DFT results

| Formula | Space group | Functional | Volume [Å³/atom] |
|---|---|---|---|
| Y₂CuGe₄O₁₂ | P1̄ | r²SCAN | 13.2 |
| BaMg2Al | Cmcm | r²SCAN | 30.6 |
| Cs₂PdCl₂F₂ | Cmmm | r2SCAN+rVV10 | 27.1 |
| MgAl₂TeS₆ | C2/c | r²SCAN | 21.6 |
| CaNi₂RuGa₄ | R3̄m | r²SCAN | 16.2 |
| Tl3Bi2PuS6 | C2/m | r2SCAN+rVV10 | 26.9 |
| ScGeF₇ | P2₁/m | r²SCAN | 12.2 |
| Ra₅Po₄S | Immm | r2SCAN+rVV10 | 46.6 |
| Ba₈Ni₂Ag | C2/m | r²SCAN | 49.2 |
| Cu₃Ag | C2/m | r²SCAN | 13.0 |
| Sr₂MgCu₂ | Immm | r²SCAN | 26.5 |
| Zn₄Mn₅Te₃O₁₈ | C2/c | r2SCAN+U | 11.8 |
| BaSm₂Sc₂O₇ | P4₂/mnm | r²SCAN | 14.0 |
| Ba₂TeSe₄ | P2₁/m | r2SCAN+rVV10 | 31.9 |
| Ag₈As | I4/mmm | r²SCAN | 17.5 |
| CuSbOS | Pbcm | r²SCAN | 17.3 |
| CaPtAg | Imma | r²SCAN | 19.9 |
| CaMgCu | P6̄2m | r²SCAN | 22.7 |
| CsAuNpS3 | Cmcm | r2SCAN+rVV10 | 26.8 |
| Cu₂AuZnAl | P2₁/m | r²SCAN | 15.0 |
| Pd2Ag5Au5 | C2/m | r²SCAN | 16.9 |
| Ba2Pd4InGe3 | P-4m2 | r²SCAN | 21.8 |
| CuZnP₂O₇ | P1̄ | r2SCAN+U | 10.8 |
| Hf₃NbV₈ | R3m | r²SCAN | 16.2 |